Au adatom on free-standing O-doped 1H-TaS2 monolayer (one upper-face S replaced by O) by r²SCAN+rVV10 on rev-vdW-DF2 geometries (remark: not checked against measurements; noisy, as this method makes the sheet falsely magnetic) → crossing barrier from the upper face to the lower face, with the landed adatom as initial state 2.81 eV, activation energy for passing through the sheet from below, starting from the landing site 2.99 eV
amorphous In-Ga-Zn oxide (In:Ga:Zn = 5:1:3), In atom (neighbours O at 2.14, 2.18, 2.27, 2.28, 2.31 and 2.33 Å; nearest metal In at 3.15 Å; 4.12 Å from the defect) at an O vacancy (charge +1; the missing O was bonded to 4 In; nearest metals In at 2.0 Å, In at 2.0 Å, In at 2.3 Å, In at 3.6 Å and In at 3.7 Å) by LAK on r²SCAN geometries (remark: not checked against measurements; a learned potential made the glass; it may ionize in a larger cell; the isotropic part lacks core polarization; this form is never the stable one in HSE06) → isotropic ¹¹⁵In HFCC 89.0 MHz, smallest-magnitude eigenvalue of the In-115 hyperfine matrix 88.0 MHz, ¹¹⁵In hyperfine interaction along the principal axis of second-strongest coupling 89.0 MHz, largest-magnitude principal value of the ¹¹⁵In hyperfine tensor 90.0 MHz
isolated slab with 8 metal-atom layers built from bulk ferroelectric Pca21 Hf0.5Zr0.5O2 in the (110) orientation, polar axis c, Hf and Zr in alternate planes, with 1 × (O replaced by 2 Cl) on each face per 37 Å² cell by r²SCAN+rVV10 (remark: not checked against measurements; the k-mesh can miss a band edge) → E_ea relative to the bulk conduction-band edge (mean of both sides) 4.29 eV
gas-phase reaction TeClBr → TeCl + Br by PBE0-D3(BJ) (remark: spin-orbit coupling is treated only roughly) → BDE_298 207.6 kJ/mol, ΔS(298 K, 1 bar) for the reaction 107 J/(mol K)
HfSiO4 in I41/amd, N on O's site next to N on O's site, charge 0, atom: N with 1 N at 1.53 Å, 1 Si at 1.73 Å and 2 Hf at 2.23 to 2.24 Å, part of the defect by PBEsol ΔSCF on r²SCAN geometries (remark: such values missed their lab check) → N 1s core-level shift with respect to N_O in the -1 charge state 2.81 eV
alpha-quartz silica in P3221, oxygen divacancy (VO–VO), in its lowest form at each charge by DFT (r2SCAN) (remark: not checked against measurements) → lowest principal value of the force dipole tensor at defect charge q = 0 (positive when it dilates the crystal) -11.2 eV, middle principal value of the elastic dipole tensor P_ij at q = 0 (positive = expands the crystal) -3.8 eV, highest principal component of the elastic dipole tensor, P_max (charge state 0, positive for expansion of the host) 0.8 eV
CHCC on the Mo/Si-terminated (110) surface of tetragonal MoSi2 by RPBE//rev-vdW-DF2 (remark: the same calculation in rev-vdW-DF2 missed its lab check) → energy of formation from CH4(g) and H2(g) 5.30 eV
the gas-phase reaction HfI4 + HF → HfFI3 + HI by ωB97M-V//PBE0-D3(BJ) (remark: not checked against measurements; the barrier from the reactants' complex may be much higher) → one-step barrier height in enthalpy at 298 K with respect to the free reactants 5.7 kJ/mol, G_TS − ΣG(separated reactants) at 298 K and 1 bar, one step 43 kJ/mol, G_TS − ΣG(separated reactants) at 500 K and 1 bar, one step 69 kJ/mol, G_TS − ΣG(separated reactants) at 700 K and 1 bar, one step 95 kJ/mol
H at the coincidence-site-lattice (CSL) interface of Cu(111) and trigonal Ta2N(0001) with Ta termination, one solute atom per 0.72 nm², matched at 13:9 surface cells, rotated by 13.9°, Ta2N strained by -1.2% and -1.2% by DFT (r2SCAN) (remark: not checked against measurements; an idealized interface, with no sites tried inside the Ta2N; the conductor would break within itself first) → energy to move a solute from an interstitial site in bulk Cu to the Cu fracture surface (negative if bound) -0.75 eV
oxidation of the Si-Si linkage in SiH2F-SiH3 (a molecular model of silicon) in aqueous media with H2O2 as the oxidant, 3 further explicit waters, etchant at 1 mol/L, multistep oxidation by PBE0-D3(BJ)/SMD//B3LYP-D4 (remark: this method missed its lab check) → ΔG(separated reactants → reactant complex) at 25 °C 24.8 kJ/mol, G(TS1) − ΣG(isolated reactants) at 25 °C (Si–O bond formation and 2 H transfers) 43.8 kJ/mol, Gibbs free energy of the intermediate (adduct) relative to the separated reactants at 25 °C 37.1 kJ/mol, Gibbs energy of the second transition state relative to the separated reactants (2 Si-O bonds form, Si-Si breaks, O-O breaks and 2 H transfers, 25 °C) 75.2 kJ/mol, relative free energy of the product complex (PC) at 25 °C, with the sum of the isolated reactants set to zero -484.8 kJ/mol
bare α-Al2O3(0001), C atom (bonded to 2 H, N and C; one of 4 alike) of intact adsorbed Zr(NEtMe)4, coverage 0.73 per nm² by HSE06 ΔSCF on r²SCAN+rVV10 geometries (remark: its lab check passed, but had no case like this) → C 1s core ionization energy (relative to the vacuum level of the surface with no adsorbate, calibrated using one experimental peak) 290.61 eV
isolated Li⁰–Ba⁰ atom pair, lowest electronic state found, positive if the Ba end is positive by scalar-relativistic r²SCAN → dipole moment at R = 1.4 Å 4.05 D, dipole moment at R = 1.5 Å 4.06 D, dipole moment at R = 1.6 Å 3.98 D, dipole moment at R = 1.8 Å 3.67 D, dipole moment at R = 2 Å 3.38 D, dipole moment at R = 2.2 Å 3.31 D
La5Pb3P in P63/mcm, r2SCAN structure by r²SCAN with spin–orbit coupling (remark: its Fermi surface is small, so slight doping could change this greatly) → specific Sharvin conductance, (0001) plane 0.0204 ×10¹⁵ S/m², specific Sharvin conductance, (10-10) plane 0.0184 ×10¹⁵ S/m², specific Sharvin conductance, (11-20) plane 0.0183 ×10¹⁵ S/m², specific Sharvin conductance, (10-11) plane 0.0199 ×10¹⁵ S/m²
atomic H adsorbed on Si(111), with one F on each top Si atom, coverage 0.87 per nm² by rev-vdW-DF2//r²SCAN+rVV10 (remark: not checked against measurements; an idealized termination; a bond of the surface opens) → adsorption energy E_ads (negative = exothermic) -1.08 eV, energy of adsorption from half an isolated H2 molecule 1.35 eV
vanadium nitride in P-6m2, hydrogen diffusing interstitially, at the highest saddle for diffusion along [001], H next to 1 N by DFT (r2SCAN) → net Bader charge of hydrogen 0.37 e, H Bader volume 1.4 Å^3
wurtzite AlN with Sc on 27.1% of the cation sites, (0001) film at +1% biaxial strain, one quasi-random Al35Sc13N48 cell by DFT (r2SCAN) (remark: not checked against measurements) → static relative permittivity ε_r normal to c at constant strain 9.32, ε_33^S (static) 12.74
Σ19 (532)[-111] symmetric tilt grain boundary in bcc Mo by DFT (r2SCAN) → minimum Mo-Mo distance 2.50 Å
the gas-phase dissociative ionization e⁻ + ZrCl(NMe2) → ZrCl⁺ + NMe2 + 2 e⁻ by CCSD(T)//ωB97X-D3(BJ) (remark: not checked against measurements; a ground state's spin is unsure) → minimum energy thermochemically required for the reaction at 0 K 10.70 eV
Cl-doped amorphous In-Ga-O (one Cl_O, In:Ga = 1:1), at an O site originally bonded to Ga at 1.84 Å, Ga at 1.86 Å, In at 2.08 Å by DD-PBE0 (remark: a learned potential made the glass; not checked against measurements; one site in one model; includes a lasting rearrangement of the glass) → reaction energy E_r for occupying the vacant O site from ½Cl2 (charge state going from 0 to +1, electron chemical potential at the CBM, negative if downhill) -1.46 eV, reaction energy E_r for occupying the vacant O site from ½Cl2 (charge state going from +2 to +1, electron chemical potential at the CBM, negative if downhill) -1.42 eV
surface reaction Al(N(CH3)2)F(ads) → Al(N(CH3)2)(ads) + F(ads) on Al3Ta(110) with Al termination by optB88-vdW//rev-vdW-DF2 (remark: the same calculation in rev-vdW-DF2 missed its lab check) → E_TS − E_IS, with the adsorbed reactant as initial state 0.87 eV
CCO(a) → CO(a) + C(a) on the tungsten (110) surface by harmonic transition-state theory on RPBE//rev-vdW-DF2 → log10(k_1/s⁻¹), forward step, T = 200 °C 7.2, log10(k_1/s⁻¹), forward step, T = 300 °C 8.3, log10(k_1/s⁻¹), forward step, T = 400 °C 9.2, log10 of the site-normalized backward rate constant in s⁻¹ at unit coverages, 300 °C 5.9
CH3C(CH2)CH3 adsorbate on the Al/Rh-terminated RhAl(110) facet by RPBE//rev-vdW-DF2 (remark: the same calculation in rev-vdW-DF2 missed its lab check) → E_ads (negative if bound) 0.10 eV, energy of formation from CH4(g) and H2(g) 3.78 eV
pristine RuAl(110), intact adsorbed hexafluoroacetylacetone (enol), coverage 1.00 per nm² by r²SCAN on r²SCAN+rVV10 geometries → electron work function (EWF) with adsorbate 4.86 eV
amorphous HfO2 surface with an OH density of 6.7 nm⁻², tetrakis(dimethylamido)hafnium adsorbed on a full inhibitor layer of methanesulfonic acid (bound by MeSO3H + OH* → CH3SO3* + H2O; 4.2 per nm²), less one molecule per cell,, 1.19 nm² cell by transition-state theory on HSE06-D3(BJ)//r²SCAN+rVV10 (remark: not checked against measurements; one patch of a glass that a learned potential made; the reference layer relaxed to a lower form; with estimated vibrations) → Arrhenius activation energy for molecular desorption (250 °C) 0.91 eV, log10 of the rate constant for non-dissociative desorption in s⁻¹ at 150 °C 8.2, log10 of the rate constant for non-dissociative desorption in s⁻¹ at 250 °C 10.3, log10 of the rate constant for non-dissociative desorption in s⁻¹ at 350 °C 11.7
amorphous In-Ga-Zn oxide (In:Ga:Zn = 1:4:1), O atom (bonded to 1 In and 2 Ga; 2.79 Å from the defect) at an O vacancy (charge +2; the missing O was bonded to 1 In and 2 Ga; nearest metals In at 2.2 Å, Ga at 2.7 Å, Ga at 2.8 Å, In at 3.3 Å and Ga at 3.5 Å) by DFT (r2SCAN) (remark: not checked against measurements; a learned potential made the glass; without the cell's charged background, about 0.2 eV higher per unit of positive charge; with the core hole its sign may differ) → O 1s XPS binding energy shift (initial-state approximation) referenced to the mean of all O sites in the defect-free film 0.44 eV, initial-state O 1s core-level shift (CLS) from the same atom's binding energy in the pristine structure 0.40 eV
amorphous TiO2 with 4.1 OH per nm², (cyclopentadienyl)trimethoxohafnium adsorbed, 1.46 nm² cell by optB88-vdW//r²SCAN+rVV10 (remark: not checked against measurements; one patch of a glass that a learned potential made) → non-dissociative adsorption energy (negative if bound) -2.23 eV
V_Si near the Si3N4/Si(001) interface, 3.8 Å into the Si from interface 1 by DFT (r2SCAN) (remark: one site in one model; the defect moves or rebonds away from this site; includes a wider rearrangement of the stack; the carrier is trapped on other atoms nearby; the same calculation in HSE06 missed its lab check) → (0/-1) charge transition level above the Si VBM 0.37 eV, (-1/-2) charge transition level above the Si VBM 0.73 eV
the reaction cyclo[C(CH2CH3)CH2CH2CHCH]* → EtCpH* + H* on Al/Ir-terminated IrAl(110), EtCpH: 1-ethylcyclopentadiene by rev-vdW-DF2 (remark: the barrier may be too low, as DFT didn't follow the whole path) → C-H separation at the saddle point for the dissociating bond 1.54 Å, ν‡ (magnitude of the imaginary frequency, fixed slab) 497 1/cm, transition-state net Bader charge of the adsorbate -0.42 e, E_ZPE(TS) − E_ZPE(IS) -0.13 eV
the reaction SiBr3N(CH3)2* → SiBr2N(CH3)2* + Br* on Si-terminated TiSi(210) (axes b < c < a) by harmonic transition-state theory on rev-vdW-DF2 (remark: this method missed its lab check on barriers; the saddle is mainly another motion than the bond's breaking) → log10(k_1/s⁻¹), forward step, T = 200 °C 8.4, log10(k_1/s⁻¹), forward step, T = 300 °C 8.9, log10(k_1/s⁻¹), forward step, T = 400 °C 9.2, log10 of the site-normalized backward rate constant in s⁻¹ at unit coverages, 300 °C -6.7, log10 of the probability of reaction per surface impingement from the gas at 300 °C -0.6
Hf adatom on free-standing monolayer h-BN by hybrid DFT (HSE06) (remark: the conduction band edge is a weakly bound state; such values missed their lab check) → (+1/+2) double donor level below the conduction band 6.75 eV, (0/+1) donor level below the conduction band 3.44 eV, (−1/0) acceptor level below the conduction band 0.49 eV
substitutional F at the O site in a-InGaZnO with In:Ga:Zn = 10:1:1, at an O site originally bonded to Ga at 1.84 Å, In at 2.04 Å, In at 2.14 Å, Fermi level at the conduction band minimum, against ½F2 and ½O2 by HISS (remark: a learned potential made the glass; not checked against measurements; one site in one model) → energy of formation for charge state +1 -0.62 eV
wurtzite-type Al0.75Sc0.25N containing Si at 6.25% of cation sites and charge-balancing cation vacancies at 2.08% of cation sites, (0001) film at -3% biaxial strain, one quasi-random Al32Sc12Si3N48 cell, single domain by DFT-LDA (remark: the same calculation in r2SCAN+rVV10 missed its lab check) → effective thin-film piezoelectric coefficient d33,f (substrate-clamped, along the surface normal) 5.26 pm/V